Compound  System  Theory  Remark  Quadrupole coupling C_Q of ¹⁷O [MHz]
amorphous Ga-Zn oxide (Ga:Zn = 1:1)  O atom (bonded to 2 Ga and 2 Zn; 2.92 Å from the defect) at interstitial H (charge +1; as a hydroxyl; nearest metals Zn at 2.3 Å, Ga at 2.6 Å, Ga at 2.6 Å, Zn at 2.6 Å and Zn at 2.7 Å)  HSE06 on r2SCAN geometries  such values missed their lab check; a learned potential made the glass  3.38